First-principles data

SiC in F-43m, Ge on Si's site at the antiphase boundary on (110), after sliding sideways from the ideal structure, charge 0
functional: r2SCAN meta-GGA
distance between germanium and its closest atom, for Ge on the site nearest the fault plane: 1.943 Å
d$_{NN}$(Ge) far from the fault: 1.955 Å
V$_{rel}$ (far from the fault): 3.0 Å^3

Ru in #194, Ge substituting for Ru at an ⟨a⟩-type edge dislocation on the prismatic plane, slip vector 1/3⟨11-20⟩, slip plane (1-100), dislocation line parallel to [0001], linear defect density 1 per 8.5 Å
functional: DFT (PBEsol)
shortest interatomic distance to Ge in the bulk crystal: 2.65 Å
Löwdin partial charge of Ge in bulk material: -0.41 e